Calculated properties

At the PBEsol level, TiFeO3 [R-3c] (remark: not the ground state) shows a density of 4.894 g/cm³, a mean distance to the nearest neighbour of 1.879 Å, a lattice constant a of 5.367 Å, a lattice constant c of 12.38 Å and a mean distance from the Ti site to its 9 nearest neighbours of 2.423 Å. In experiments on TiFeO3 (ilmenite, R-3), the density is 4.8 g/cm³ (specific gravity).
According to PBEsol, Ge1 N4 Sc2 Zn1 [No. 121] has a density of 4.596 g/cm³, a mean distance to the nearest neighbour of 1.956 Å, a lattice constant a of 4.717 Å, a lattice constant c of 9.223 Å and a mean distance from the Sc site to its 4 nearest neighbours of 2.073 Å.
According to r2SCAN, Fe2Ti3O8 [C2/m] has a density of 4.546 g/cm³, a mean distance to the nearest neighbour of 1.954 Å, a lattice constant a of 9.297 Å, a lattice constant b of 5.942 Å, a lattice constant c of 5.080 Å and a β of the conventional cell of 93.95 °.
At the r2SCAN level, Cl1 Cs2 I3 Mg1 [No. 71] shows a density of 4.001 g/cm³, a mean distance to the nearest neighbour of 3.080 Å, a lattice constant a of 5.108 Å, a lattice constant b of 5.941 Å, a lattice constant c of 19.32 Å and a mean distance from the Mg site to its 2 nearest neighbours of 2.554 Å.